DFT results

chalcopyrite BeSiAs₂
functional: r²SCAN
density: 4.099 g/cm³
mean distance to the nearest neighbour: 2.283 Å
lattice constant a: 5.334 Å
lattice constant c: 10.65 Å
mean distance from the Be site to its 4 nearest neighbours: 2.257 Å

Sn₆Si₅Ge (Cm, No. 8)
functional: r²SCAN
density: 4.697 g/cm³
mean distance to the nearest neighbour: 2.493 Å
lattice constant a: 7.397 Å
lattice constant b: 12.69 Å
lattice constant c: 7.399 Å
β of the conventional cell: 109.6 °

Se (R-3, No. 148)
functional: rev-vdW-DF2
density: 4.897 g/cm³
lattice constant a: 11.00 Å
lab value: density = 4.71 g/cm³ (rhombohedral Se6), a = 11.36, c = 4.43 Å (rhombohedral)

La-Au-Sn compound LaAu₂Sn₂ (I4/mmm, No. 139)
functional: r²SCAN
density: 10.38 g/cm³
mean distance to the nearest neighbour: 2.908 Å
lattice constant a: 4.707 Å
lattice constant c: 11.12 Å
mean distance from the Sn site to its 5 nearest neighbours: 2.743 Å

Ta-Nb-Ag compound TaNbAg₃ (Cmcm, No. 63)
functional: r²SCAN
density: 11.48 g/cm³
mean distance to the nearest neighbour: 2.826 Å
lattice constant a: 3.999 Å
lattice constant b: 21.63 Å
lattice constant c: 3.995 Å
mean distance from the Ag site to its 12 nearest neighbours: 2.903 Å

CdAlIr₄Sr₄Si₂ (I4mm, No. 107)
functional: r²SCAN
density: 7.538 g/cm³
mean distance to the nearest neighbour: 2.684 Å
lattice constant a: 6.099 Å
lattice constant c: 15.57 Å
mean distance from the Al site to its 4 nearest neighbours: 2.481 Å

magnesium cadmium sulfide (Mg₅CdS₆) (Cm, No. 8)
functional: HSE06
density: 2.550 g/cm³
mean distance to the nearest neighbour: 2.456 Å
lattice constant a: 6.978 Å
lattice constant b: 12.09 Å
lattice constant c: 6.979 Å
β of the conventional cell: 109.5 °

Pt2Si (Immm)
functional: r²SCAN
density: 16.06 g/cm³
mean distance to the nearest neighbour: 2.511 Å
lattice constant a: 2.906 Å
lattice constant b: 3.010 Å
lattice constant c: 9.890 Å
mean distance from the Pt site to its 12 nearest neighbours: 2.807 Å
lab value: Pt2Si (I4/mmm): density = 16.268 g/cm³ (X-ray)

BiTlNa₂I₃Br₃ (P1, No. 1)
functional: r²SCAN
density: 4.678 g/cm³
mean distance to the nearest neighbour: 2.992 Å
lattice constant a: 7.738 Å
lattice constant b: 7.830 Å
lattice constant c: 8.493 Å
mean distance from I to its 4 nearest neighbours: 3.235 Å

Sr-Y-Al compound SrYAl₄ (I-4m2, No. 119)
functional: r²SCAN
density: 3.167 g/cm³
mean distance to the nearest neighbour: 2.802 Å
lattice constant a: 4.370 Å
lattice constant c: 15.62 Å
mean distance from the Al site to its 3 nearest neighbours: 2.564 Å

Pt-Cu-Al compound Pt₂CuAl₃ (P-3m1, No. 164)
functional: r²SCAN
density: 10.61 g/cm³
mean distance to the nearest neighbour: 2.580 Å
lattice constant a: 4.283 Å
lattice constant c: 5.270 Å
mean distance from the Pt site to its 8 nearest neighbours: 2.627 Å

Mn-Ni compound MnNi (Cmmm, No. 65)
functional: PBEsol
remark: doubtful
density: 8.509 g/cm³
mean distance to the nearest neighbour: 2.459 Å
lattice constant a: 3.590 Å
lattice constant b: 10.74 Å
lattice constant c: 3.451 Å
mean distance from the Ni site to its 12 nearest neighbours: 2.504 Å